Computed values

1. indium zinc oxide (amorphous, 1 In per 3 Zn), Zn atom (bonded to 4 O; 2.68 Å from the defect) at an O vacancy holding one H (charge +1; as H on metal; the missing O was bonded to 1 In and 3 Zn; nearest metals Zn at 1.7 Å, In at 2.1 Å, Zn at 2.2 Å, Zn at 2.5 Å and Zn at 3.1 Å): DFT (r2SCAN) (remark: not checked against measurements; a learned potential made the glass; without the cell's charged background, about 0.2 eV higher per unit of positive charge; with the core hole its sign may differ) initial-state Zn 1s binding-energy shift (relative to its element's mean in the defect-free film) 0.37 eV, initial-state Zn 1s binding-energy shift (relative to the same atom without the defect) 0.02 eV
2. amorphous InGaZnO4, Zn atom (bonded to 4 O; 3.30 Å from the defect) at an O vacancy (charge 0; the missing O was bonded to 1 In and 3 Zn; nearest metals Zn at 1.6 Å, In at 1.7 Å, Zn at 1.8 Å, Zn at 2.8 Å and Zn at 3.3 Å): DFT (r2SCAN) (remark: not checked against measurements; a learned potential made the glass; includes a lasting rearrangement of the glass; with the core hole its sign may differ) initial-state Zn 1s binding-energy shift (relative to its element's mean in the defect-free film) -0.02 eV, initial-state Zn 1s binding-energy shift (relative to the same atom without the defect) -0.04 eV
3. gallium zinc oxide (amorphous, 1 Ga per 2 Zn), Zn atom (bonded to 4 O; 3.92 Å from the defect) at an O vacancy holding one H (charge +1; as H on metal; the missing O was bonded to 2 Ga and 1 Zn; nearest metals Ga at 1.8 Å, Zn at 1.9 Å, Zn at 2.5 Å, Ga at 3.2 Å and Zn at 3.6 Å): DFT (r2SCAN) (remark: not checked against measurements; a learned potential made the glass; includes a lasting rearrangement of the glass; without the cell's charged background, about 0.2 eV higher per unit of positive charge; with the core hole its sign may differ) initial-state Zn 1s binding-energy shift (relative to its element's mean in the defect-free film) 0.02 eV, initial-state Zn 1s binding-energy shift (relative to the same atom without the defect) 0.17 eV
4. amorphous In-Ga-Zn oxide (In:Ga:Zn = 5:1:6), Zn atom (bonded to 4 O; 3.18 Å from the defect) at interstitial H (charge -1; as H on metal; nearest metals Zn at 1.7 Å, Zn at 1.8 Å, Zn at 2.7 Å, Zn at 3.1 Å and Zn at 3.2 Å): DFT (r2SCAN) (remark: not checked against measurements; a learned potential made the glass; usually not the lowest form at this charge; without the cell's charged background, about 0.2 eV higher per unit of positive charge; with the core hole its sign may differ) initial-state Zn 1s binding-energy shift (relative to its element's mean in the defect-free film) 0.13 eV, initial-state Zn 1s binding-energy shift (relative to the same atom without the defect) -0.05 eV